Simulation summary

We ran r2SCAN+SOC on neutral interstitial hydrogen (H_i) in TiNbSiGe [Cm] (pure-element reservoirs, 32-atom supercell) (remark: doubtful: it includes the strain energy of another functional's geometry) and found that its defect formation enthalpy ΔH_f is 0.83 eV. When the neutral platinum vacancy (V_Pt) in Ti2PtNiSi2 [Pmn2_1] (pure-element reservoirs, 24-atom supercell) is calculated with r2SCAN+SOC (remark: doubtful: it includes the strain energy of another functional's geometry), the defect formation enthalpy ΔH_f is 3.07 eV. When a neutral platinum antisite on the sulfur site (Pt_S) (next to 1 Pt and 2 Sn) in SnPtS2Se2 [Pm] (pure-element reservoirs, 24-atom supercell) is calculated with SevenNet-0 (machine-learned potential) (remark: doubtful: it includes the strain energy of another functional's geometry), the defect formation enthalpy ΔH_f is 0.20 eV. When the neutral silicon vacancy (V_Si) (site 5 of 7) in ordered Sn0.125Si0.875C [Cm] (pure-element reservoirs, 32-atom supercell) is calculated with TPSS (remark: doubtful: it includes the strain energy of another functional's geometry), the defect formation enthalpy ΔH_f is 6.96 eV. We ran PBE+D3(BJ) on the neutral nitrogen vacancy (V_N) (site 2 of 2) in Si4N4SeO [Cm] (pure-element reservoirs, 30-atom supercell) (remark: doubtful: it includes the strain energy of another functional's geometry) and found that its defect formation enthalpy ΔH_f is 4.86 eV. We ran DFT (LDA) on the neutral sulfur vacancy (V_S) in ordered AlSe0.5S0.5 [P-6m2] (pure-element reservoirs, 32-atom supercell) (remark: doubtful: it includes the strain energy of another functional's geometry) and found that its defect formation enthalpy ΔH_f is 3.88 eV. When the neutral tin vacancy (V_Sn) (site 2 of 2) in SnSi2C3 [P3m1] (pure-element reservoirs, 36-atom supercell) is calculated with MACE-MPA-0 (machine-learned potential), the defect formation enthalpy ΔH_f is 3.24 eV. When a neutral Li interstitial in BaZnPF [P4/nmm] (32-atom cell, from the pure elements) is calculated with DFT-PBE (remark: doubtful), the defect formation enthalpy ΔH_f is 0.10 eV. We ran SevenNet-l3i5+D3(BJ) (machine-learned potential) on a neutral scandium antisite on the indium site (Sc_In) (site 2 of 2) in YSc3In2N6 [Pmm2] (pure-element reservoirs, 24-atom supercell) and found that its defect formation enthalpy ΔH_f is -4.61 eV. When the neutral tin vacancy (V_Sn) in SnBi [Imm2] (32-atom supercell at +2.4% equibiaxial strain parallel to (100), Sn-rich growth conditions) is calculated with DFT-PBEsol, the defect formation enthalpy ΔH_f is 0.70 eV. We ran SevenNet-l3i5 (machine-learned potential) on the neutral oxygen vacancy (V_O) (9-fold site) in strontium cerate (SrCeO3) [P3m1] (pure-element reservoirs, 45-atom supercell) and found that its defect formation enthalpy ΔH_f is 3.19 eV. We ran PET-OMAD-S (machine-learned potential) on a neutral hafnium antisite on the niobium site (Hf_Nb) in Hf2Ti2NbN5 [R3m] (pure-element reservoirs, 40-atom supercell) and found that its defect formation enthalpy ΔH_f is -1.57 eV. We ran PET-MAD-S 1.6 (machine-learned potential) on a neutral Zr-on-Ti antisite (site 1 of 2) in Zr2Ti3N5 [R-3m] (40-atom cell, from the pure elements) and found that its defect formation enthalpy ΔH_f is 0.21 eV. When the neutral sulfur vacancy (V_S) (site 3 of 3) in ordered SnS1.5Te0.5 [P3m1] (pure-element reservoirs, 24-atom supercell) is calculated with PET-OMAD-S (machine-learned potential) (remark: doubtful: it includes the strain energy of another functional's geometry), the defect formation enthalpy ΔH_f is 1.56 eV. We ran PET-MAD-S 1.6 (machine-learned potential) on neutral interstitial copper (Cu_i) in InGaNAs [P3m1] (pure-element reservoirs, 36-atom supercell) and found that its defect formation enthalpy ΔH_f is 1.58 eV. When the neutral aluminum vacancy (V_Al) (site 1 of 7) in WAl4 [P1] (30-atom supercell, W-rich conditions) is calculated with DFT (LDA) (remark: doubtful: it includes the strain energy of another functional's geometry), the defect formation enthalpy ΔH_f is 3.01 eV. When a neutral As-on-Tl antisite (next to 1 As and 3 P) in Tl3Al3P3SbAs2 [P31m] (36-atom cell, from the pure elements) is calculated with SevenNet-0 (machine-learned potential), the defect formation enthalpy ΔH_f is -0.06 eV. When the neutral tantalum vacancy (V_Ta) (site 2 of 2) in ordered Ta0.75Nb0.25C [P4/mmm] (pure-element reservoirs, 32-atom supercell) is calculated with DFT (LDA) (remark: doubtful: it includes the strain energy of another functional's geometry), the defect formation enthalpy ΔH_f is 5.04 eV. When neutral interstitial hydrogen (H_i) in MgCdZn2O4 [P3m1] (pure-element reservoirs, 48-atom supercell) is calculated with DFT-PBE, the defect formation enthalpy ΔH_f is 0.58 eV. When a neutral Ge vacancy (site 7 of 10) in SnGe10Si [Pm] (24-atom cell, from the pure elements) is calculated with PBEsol+D3(BJ) (remark: doubtful: it includes the strain energy of another functional's geometry), the defect formation enthalpy ΔH_f is 1.59 eV. When neutral interstitial carbon (C_i) in W2MoN3 [P-6m2] (pure-element reservoirs, 24-atom supercell) is calculated with MS2 (remark: doubtful: it includes the strain energy of another functional's geometry), the defect formation enthalpy ΔH_f is 4.05 eV. We ran DFT-r2SCAN on the neutral titanium vacancy (V_Ti) (next to 6 C) in Ti2CN [R-3m] (pure-element reservoirs, 32-atom supercell) and found that its defect formation enthalpy ΔH_f is 7.68 eV. When the neutral copper vacancy (V_Cu) in copper chromium disulfide (CuCrS2) [R3m] (pure-element reservoirs, 28-atom supercell) is calculated with DFT-PBEsol, the defect formation enthalpy ΔH_f is 0.08 eV. When a neutral antimony antisite on the arsenic site (Sb_As) (site 2 of 4) in ordered InAs0.75Sb0.25 [Cm] (pure-element reservoirs, 32-atom supercell) is calculated with DFT-PBEsol, the defect formation enthalpy ΔH_f is 0.36 eV.